DFT results

Calculations on LiF (lithium fluoride) with r2SCAN+rVV10 yield a magnetic moment per atom of 0.0 μB/atom.
Calculations on the (210) surface plane of Ba$_{24}$MoO$_{36}$Zr$_{5}$ (P$\bar{3}$, trigonal) with DFT-r2SCAN yield a surface energy σ of 0.6 J m⁻².
Calculations on CdF$_{5}$Ga (C2/c, monoclinic) (NM calculation) with DFT-r2SCAN yield an enthalpy of formation of -2.7 eV per atom.
Calculations on Ba2LaCu2CoO7 (Ima2) with DFT-r2SCAN yield an enthalpy of formation of -2.1 eV per atom.
Calculations on SSb$_{3}$Sc$_{4}$ (Cmmm, orthorhombic) with r2SCAN+rVV10 yield a density ρ of 5.15 g/cm³, a formation energy ΔE$_{cp}$ relative to the most competing phases of 60 meV atom⁻¹, a cohesion energy of 4.85 eV per atom and an electronic density of states at the Fermi level N(E$_{F}$) of 0.29 per eV per atom.
Calculations on Ba$_{2}$GeN (P2$_{1}$/c, monoclinic) with DFT-r2SCAN yield an enthalpy of formation of -0.7 eV per atom.
With the Wannier-Mott model (on r2SCAN's masses and permittivity), we obtain for CdN$_{2}$Si (Pna2$_{1}$, orthorhombic) (remark: by the Wannier-Mott model) a theoretical exciton binding energy included in the optical gap of 0.12 eV.
With DFT-r2SCAN, we obtain for interstitial Ni in Hf4CN (I41md) a single-atom nickel binding energy in the host of -1.61 eV, a partial atomic volume of a single added Ni atom of 9.0 Å^3 and a ΔM$_{tot}$ of the cell on adding one Ni atom of 0.00 μB.
With the study of doping limits (r2SCAN+rVV10, against HSE06's band edges), we obtain for AsSbSe$_{3}$ (Pnma, orthorhombic) an n-type pinning energy below the CBM of 0.196 eV and a p-type pinning level E$_{pin}$ − E$_{VBM}$ of 0.00 eV.
Calculations on Ag$_{16}$Cu$_{8}$IrP$_{7}$Se$_{32}$ (P1, triclinic) with DFT-r2SCAN yield a V/N of 23 Å³ per atom.
With DFT-r2SCAN, we obtain for the (110) surface of La3Ni3Sb4 (I-43d) (no spin) a surface energy σ of 0.9 J m⁻².
Calculations on F$_{3}$Li$_{4}$ (P4/mmm, tetragonal) with DFT-r2SCAN yield a density ρ of 2.04 g/cm³, a formation energy ΔE$_{cp}$ relative to the most competing phases of 122 meV atom⁻¹, a cohesion energy of 3.87 eV per atom and an electronic density of states at the Fermi level N(E$_{F}$) of 0.08 per eV per atom.
With DFT-r2SCAN, we obtain for a neutral missing Cr atom (v$_\text{Cr}$) in CrFO$_{4}$Y (P2$_{1}$/c, monoclinic) a ΔM$_{tot}$ per vacancy of 0.00 μB.
With DFT-r2SCAN, we obtain for the (121) surface plane of PtSi$_{2}$Zr$_{2}$ (Immm, orthorhombic) an electron work function of 4.2 eV.
With DFT-HSE06, we obtain for Ba$_{2}$Ge$_{2}$MnO$_{7}$ (P$\bar{4}$2$_{1}$m, tetragonal) a theoretical E$_{gap}$ of 3.5 eV.
Calculations on As$_{4}$S$_{2}$Se (R$\bar{3}$m, rhombohedral) with r2SCAN+D4 yield a magnetic moment per atom of 0.0 μB/atom.